Simulation summary

Formula	Space group	Case	Functional	Static relative permittivity supplied to AMSET	Effective polar phonon energy [meV]
ordered ZnTe0.25S0.75	No. 31	temperature: 600, bands: hse06, carriers: holes, doping: 19	phonons at Γ and the response to a field (r2SCAN+rVV10)	9.1	38
BeCd4S5	No. 82	-	phonons at Γ and the response to a field (r2SCAN+rVV10)	8.9	38